DFT results

Calculations on Rb<sub>2</sub>GeClBr<sub>5</sub> [I4mm] (+0.8% (001) biaxial strain) with MGGAC yield a m<sub>e</sub>* of 0.53 m_0.
With HSE06, we obtain for Pb5ZnSeTe5 [P3m1] a m<sub>e</sub>* of 0.18 m_0.
With MN15-L, we obtain for ScHSSe [Cmc2<sub>1</sub>] (+3% (010) biaxial strain) a m<sub>e</sub>* of 0.94 m_0.
Calculations on sodium bismuth sulfide [R3m] with TM yield a m<sub>e</sub>* of 0.24 m_0.
Calculations on Ba2AuS2Br [R-3m] with PBEsol yield a m<sub>e</sub>* of 0.67 m_0.
With r2SCAN, we obtain for silver carbonate [P2<sub>1</sub>/m] (uniaxial [100] strain of +1.5%) a m<sub>e</sub>* of 0.72 m_0.
With r2SCAN, we obtain for Hf<sub>3</sub>Pb<sub>2</sub>BaO<sub>9</sub> [Cmmm] a m<sub>e</sub>* of 0.58 m_0.
With rev-vdW-DF2, we obtain for GaSCl [Amm2] (-0.75% (001) biaxial strain) a m<sub>e</sub>* of 0.30 m_0.